Calculated properties

The (110) surface of Ti2ZnAl [P4/mmm] (5.9 Å film) was studied in r2SCAN, where its surface energy equals 1.85 J/m2.